Computed values

formula; symmetry; case; method; remark; specific surface energy [J/m^2]
BaCu2Al; #59; (0 1 0) surface plane, film thickness 13.9 Å; DFT (PBEsol); -; 0.99
ordered InP0.5As0.5; #31; (1 0 0) surface plane, film thickness 8.5 Å; r2SCAN+SOC; doubtful: it includes the strain energy of another functional's geometry; 0.65
SrAu2AgGe; Imm2; (100) surface, 8.8 Å film; AM05; doubtful: it includes the strain energy of another functional's geometry; 0.94
Ge3Se4; #12; (1 1 0) surface plane, film thickness 10.7 Å; HSE06 hybrid DFT; doubtful: it includes the strain energy of another functional's geometry; 0.04